Simulation summary

formula, space group, case, experimental value, theory, computed bandgap energy [eV]
C14H4Te12, "P-1, No. 2", -, -, HSE06+D3(BJ), 0.65
Cd1 Cl6 Cs1 La1, "P312, No. 149", -, -, r2SCAN0, 6.65
Ag1 Ga1 S4 Zn2, "Fmm2, No. 42", -, -, N12-SX, 2.77
Ca1 Lu1 S1 Se1, "P4mm, No. 99", -, -, HSE06, 0.00
Co3 Ni1 Pd2 Pt2, "I-4m2, No. 119", -1.5% biaxial strain in the (100) plane, -, r2SCAN, 0.00
MgCdZn4S2Se4, P1, -, -, r2SCANh, 2.63
C7H3F2N, "P2_1/m, No. 11", at 2 GPa, -, GW (G0W0 from PBE), 5.49
α-Al, -, +3.38% shear strain between [001] and [110], "unstrained Al (Fm-3m): band gap = 0 eV (a metal, no gap)", HSE06, 0.00
AlBNP, C2/m, -, -, revM06, 3.61
Sn9Si2C, P3m1, -2.4% uniaxial strain along [1-100], -, HSE06, 0.00
ZrNbN, P4/nmm, -, -, LDA, 0.00
Hf2Zr2Al3, P6/mmm, -1% biaxial strain in the (0001) plane, -, N12, 0.00